Simulation summary

Formula  Symmetry  System  Functional  Result
Zn2Si2As3P  C2  -  r²SCAN  formation energy from the elements -0.31 eV per atom
AgHgZnInSeS3  P1  -  r²SCAN  formation energy from the elements -0.56 eV per atom
ErMn4Fe2Sn6  Cmm2  (021) surface  r²SCAN  surface energy γ 0.99 J m-2
silver bismuth sulfide  C2/c  -  r²SCAN  Debye velocity vD 1.53 km/s; highest acoustic velocity v_max over all propagation directions 3.34 km/s; minimum sound velocity over all directions 1.14 km/s; longitudinal acoustic impedance of the polycrystalline aggregate 17.6 MRayl; amorphous limit of the lattice thermal conductivity at 300 K from the Cahill model 0.36 W m⁻¹ K⁻¹
Cs4Ge3Si  P-43n  -  r²SCAN  modulus of elasticity in shear 6 GPa; elastic modulus (E) 15 GPa
SrCu10O6  P21/c  temperature: 300  Boltzmann equation in PET-MAD, on a structure that the potential relaxed and DFT didn't  average lattice thermal conductivity at 300 K from the Boltzmann transport equation with a machine-learned potential 1.07 W m⁻¹ K⁻¹; κL along the highest-κL direction (BTE, MLIP, 300 K) 1.26 W m⁻¹ K⁻¹; lowest directional lattice thermal conductivity at 300 K from the Boltzmann transport equation with a machine-learning interatomic potential 0.96 W m⁻¹ K⁻¹; lattice thermal conductivity anisotropy ratio κ_max/κ_min at 300 K (BTE, machine-learned potential) 1.31; direction-averaged LTC in the isotopically pure limit at 300 K (MLP-based phonon BTE) 1.07 W m⁻¹ K⁻¹; phonon ⟨Γ/ω⟩ at 300 K (MLIP, BTE) 3.16 %
CsCl-type CaPd  Pm-3m  (221) face  r²SCAN  E_vac − EF 3.02 eV
columbite-type magnesium metavanadate  Pbcn  -  r²SCAN+U  modulus of elasticity in shear 68 GPa; elastic modulus (E) 177 GPa